DFT results

According to r2SCAN meta-GGA, Hf₀.₇₅Zr₀.₂₅O₂ (polar orthorhombic Pca2₁) doped with Ba on 3.12% of the cation sublattice and charge-balanced by vacancies on 1.56% of O sites (fully relaxed, single Hf₂₃Zr₈BaO₆₃ SQS) has a mean static permittivity (at fixed strain) of 23.0, a static permittivity along the long axis a (at fixed strain) of 20.5, a static permittivity along b (at fixed strain) of 24.2 and a static permittivity along the polar axis c (at fixed strain) of 24.2.

At the ωB97M-V//ωB97X-D3(BJ) level, the gas-phase GaF₃ + Si₂H₆ silylation product complex before separation into Ga(SiH₃)F₂ and SiH₃F (spin multiplicity 1) (remark: not checked against measurements) shows an enthalpy at 298 K relative to the separated reactants of -145.0 kJ/mol.

At the HSE06 on r2SCAN+rVV10 geometries level, wurtzite AlN co-doped with Mg on 2.08% of cation sites and O on 2.08% of anion sites (stress-free, single Al₄₇MgN₄₇O special quasirandom structure, lowest-barrier path found without constraints for polarization reversal in 48 formula units) shows a computed band gap (at the transition state) of 4.84 eV.

According to HSE06-D3//r2SCAN+rVV10, atomic S adsorbed on α-cristobalite SiO2(101) with 4.9 single silanols per nm² (coverage 0.61 per nm², reacted: SOH (with OH from the surface, on Si)) (remark: the same calculation in r2SCAN+rVV10 missed its lab check; other products may be lower) has a reactive adsorption energy from the gas (negative if exothermic) of -1.54 eV.

According to transition-state theory on optB88-vdW//r2SCAN+rVV10, the reaction N-H* + MoCl5 → N-MoCl4* + HCl at a full inhibitor layer of HCOOH (bound by HCOOH + NH2* → CHO2* + NH3; 4.3 per nm²) on a-Si₃N₄ surface bearing 4.3 NH₂ groups and 4.3 NH groups per nm² (cell footprint 1.16 nm², gas pressure set to 10 Pa) (remark: not checked against measurements; its edge-sharing tetrahedra may be unusually reactive; one patch of a glass that a learned potential made; the slab has a lower form; with estimated vibrations) has a Arrhenius activation energy of the reaction from the adsorbed state (400 °C) of 1.18 eV, a log10 of the rate constant of the reaction from the adsorbed state in s⁻¹ (400 °C) of 4.4, a log10 of the reverse rate constant in s⁻¹ (400 °C) of 5.5 and a log10 of the reaction probability per collision (400 °C) of -4.7.

According to RPBE//r2SCAN+rVV10, the etch step *ReCl + *Cl → ReCl2(g) (the Re is an adatom, and takes Cl from the terrace) on Re(0001) with 1.0 Cl per nm² on its terrace (1.05 nm² cell) (remark: not checked against measurements; the open-shell product is less sure) has a reaction energy (to the separated products) of 4.79 eV and a desorption energy of the gaseous product of 4.48 eV.

At the DFT-LDA level, wurtzite AlN doped with Si (6.25% of cation sites), charge-compensated by cation vacancies (2.08% of cation sites) (fully relaxed, single Al₄₄Si₃N₄₈ SQS) shows a static permittivity perpendicular to c (at fixed strain) of 8.25 and a static permittivity along c (at fixed strain) of 9.75.

According to HSE06 ΔSCF on r2SCAN geometries, a Ga atom (neighbours O at 1.86, 1.87, 1.87 and 1.88 Å; nearest metal Ga at 2.88 Å; 2.31 Å from the defect) at an O vacancy (charge +2; the missing O was bonded to 2 Ga and 1 Zn; nearest metals Zn at 2.2 Å, Ga at 2.3 Å, Ga at 2.3 Å, Ga at 3.0 Å and Ga at 3.2 Å) in amorphous InGaZnO_x (In/Ga/Zn molar ratio 1/2/1) (remark: not checked against measurements; a learned potential made the glass; without the cell's charged background, about 0.2 eV higher per unit of positive charge) has a core-level Ga 2p binding-energy shift (relative to its element's mean in the defect-free film) of 0.61 eV.

According to B2GP-PLYP-D3(BJ)//ωB97X-D3(BJ), the gas-phase dissociative ionization e⁻ + SbEt3 → SbEt2⁺ + C2H5 + 2 e⁻ (remark: not checked against measurements) has a thermochemical threshold energy at 0 K of 9.58 eV.

According to scalar-relativistic r2SCAN, the Na–Hg pair (neutral atoms, isolated) (lowest-lying state found, measured from the free-atom dissociation limit) (remark: not checked against measurements) has an interaction energy (2 Å apart) of 2.529 eV, an interaction energy (2.2 Å apart) of 1.176 eV, an interaction energy (2.4 Å apart) of 0.477 eV, an interaction energy (2.6 Å apart) of 0.123 eV, an interaction energy (2.8 Å apart) of -0.048 eV and an interaction energy (3 Å apart) of -0.122 eV.

According to r2SCAN+rVV10, a single Mn adatom on the Cu(111) surface (unreacted on the surface) (remark: this method missed its lab check) has a binding energy against the free atom (positive if bound) of 2.71 eV.

According to RPBE ΔSCF on r2SCAN+rVV10 geometries, a Cl atom (bonded to 3 Ru of the surface) of the adsorbed product of the step MoO2Cl2 → MoO2Cl* + Cl* on clean (0001) surface of ruthenium (areal coverage of 0.99 per square nanometer) (remark: its lab check passed, but had no case like this; the product may have lower forms) has a core-level Cl 2p3/2 binding energy (from the Fermi level, calibrated to one measured line) of 198.86 eV.

According to rev-vdW-DF2//r2SCAN+rVV10, the reaction O-Hf(NEtMe)3* + H2O → O-Hf(NEtMe)2(OH)* + HNEtMe (co-reactant's ligand exchange; following O-H* + Hf(NEtMe)4 → O-Hf(NEtMe)3* + HNEtMe; the grafted Hf is bonded to two O of the surface) on hydroxylated monoclinic-phase ZrO₂ (1̄11), bridging OH site density 4.5 per nm² (A = 1.33 nm² per surface cell) (remark: r2SCAN+rVV10 missed its lab check on barriers; a higher saddle may lie on the way; the barrier may be largely the molecule's release from another site) has an activation barrier (from the adsorbed state) of 1.05 eV, a transition-state energy (relative to the separated reactants) of -0.09 eV and a reverse barrier (from the adsorbed products) of 0.64 eV.

At the DFT-LDA level, wurtzite ZnO with Mg on 50% of the cation sites, with the dopants filling whole columns along c (stress-free, Zn24Mg24O48 cell) (remark: the same calculation in r2SCAN+rVV10 missed its lab check) shows an optical permittivity perpendicular to c of 3.68 and an optical permittivity along c of 3.76.

At the r2SCAN meta-GGA level, C on Al's site next to N on O's site in α-Al2O3 (space group R-3c) (charge -2, C1 symmetry, atom: the defect's C, with 1 N as neighbours) shows an on-site force constant (stiffest axis, with all other atoms held) of 72.7 eV/Å², an on-site force constant (middle axis, with all other atoms held) of 12.5 eV/Å² and an on-site force constant (softest axis, with all other atoms held) of 9.12 eV/Å².

According to ωB97X-D3(BJ), the gas-phase addition RuOF4 + NH3 → Ru(NH2)(OH)F4 (remark: spin-contaminated) has a Hirshfeld charge on the Ru in the product of 0.88 e.

According to harmonic transition-state theory on optB88-vdW//rev-vdW-DF2, the reaction Co(CH2CCH2)(CO)3* → Co(CO)3* + CH2CCH2* on Co(0001) (remark: the same calculation in rev-vdW-DF2 missed its lab check on barriers; a ligand is bound by another atom than usual; the program warned about an electronic state) has a log10 of the backward rate constant in s⁻¹ (300 °C, per site at unit coverages) of 8.8.

According to HSE06 (partly with r2SCAN force constants) + T-matrix and Boltzmann transport, Na on Ga's site in alpha-Ga2O3 (space group R-3c) (charge -2, no free-carrier scattering, 1e20 defects/cm³) (remark: the same calculation in r2SCAN missed its lab check on dopants that give free carriers) has a mean phonon-defect scattering rate from the mass change alone (1.5 THz) of 0.10 ns⁻¹, a mean phonon-defect scattering rate from the mass change alone (2 THz) of 0.34 ns⁻¹, a mean phonon-defect scattering rate from the mass change alone (3 THz) of 1.9 ns⁻¹, a mean phonon-defect scattering rate from the mass change alone (4 THz) of 9.0 ns⁻¹, a mean phonon-defect scattering rate from the mass change alone (6 THz) of 38 ns⁻¹ and a mean phonon-defect scattering rate from the mass change alone (8 THz) of 47 ns⁻¹.

At the LAK on r2SCAN geometries level, an O atom (bonded to 3 In; 3.74 Å from the defect) at an O vacancy holding one H (charge +1; as H on metal; the missing O was bonded to 3 In; nearest metals In at 1.9 Å, In at 2.3 Å, In at 2.4 Å, In at 3.4 Å and In at 4.0 Å) in amorphous In₂O₃ (a-In₂O₃) (remark: such values missed their lab check; a learned potential made the glass) shows a quadrupole coupling C_Q of ¹⁷O of 4.02 MHz.

According to r2SCAN+rVV10, a free-standing (011) film of 8 cation layers cut from monoclinic (P21/c) HfO2 (with 3 × (O replaced by NH) on each face per 37 Å² cell) (remark: not checked against measurements) has a change from the bulk in the spacing between cation layers 1 and 2 (counted from the surface, mean of both faces) of -11.2 %, a change from the bulk in the spacing between cation layers 2 and 3 (counted from the surface, mean of both faces) of 1.4 %, a change from the bulk in the spacing between cation layers 3 and 4 (counted from the surface, mean of both faces) of -0.4 % and a change from the bulk in the spacing between cation layers 4 and 5 (counted from the surface, mean of both faces) of 0.3 %.

According to ωB97M(2)//PBE0-D3(BJ), the gas-phase reaction Ru(chd)(CO)3 → Ru(chd)(CO)2 + CO (chd: 1,3-cyclohexadiene) (remark: the same calculation in ωB97M-V missed its lab check) has a reaction enthalpy at 298 K of 173.0 kJ/mol.

At the scalar-relativistic r2SCAN level, the Na–Sn pair (neutral atoms, isolated) (positive sign corresponds to δ+ on Sn, lowest electronic state obtained) shows a dipole moment (1.2 Å apart) of -0.99 D, a dipole moment (1.3 Å apart) of -1.26 D, a dipole moment (1.4 Å apart) of -1.57 D, a dipole moment (1.5 Å apart) of -1.95 D, a dipole moment (1.6 Å apart) of -2.40 D and a dipole moment (1.8 Å apart) of -3.41 D.

At the r2SCAN meta-GGA level, the vacancy-oxygen pair (V(Si)–O(C)) in 4H-silicon carbide (hk configuration, C(h) and Si(k) sites, total magnetic moment 2 μ_B for q = 0 and 1 μ_B for q = -1) (remark: such values missed their lab check) shows a relaxation energy (charge 0, from the geometry of charge -1) of 0.30 eV, a Huang Rhys factor (charge 0, from the geometry of charge -1) of 4.1, an effective phonon energy (charge 0, along the 0/-1 configuration coordinate) of 62 meV, a relaxation energy (charge -1, from the geometry of charge 0) of 0.29 eV, a Huang Rhys factor (charge -1, from the geometry of charge 0) of 3.8 and an effective phonon energy (charge -1, along the 0/-1 configuration coordinate) of 65 meV.

At the HISS level, a threefold-coordinated Si atom (two Si neighbors, one O neighbor, one dangling bond) near the substrate interface in Si(001)/SiO₂/HfO₂ model 2 (0.5 Å into the Si from interface 4, the lower (001) face of Si against SiO2, total charge 0, reaction: Si• + H2 → Si-H + H) (remark: one path at one site in one model; the released atom ends up bonded, not free; the same calculation in HSE06 missed its lab check) shows an energy of the initial state relative to the neutral dangling bond alone and H2 in the gas of 0.00 eV, an energy of the transition state relative to the neutral dangling bond alone and H2 in the gas of 1.05 eV, an energy of the final state relative to the neutral dangling bond alone and H2 in the gas of -0.35 eV and a reaction energy from separated reactants to separated products of 0.82 eV.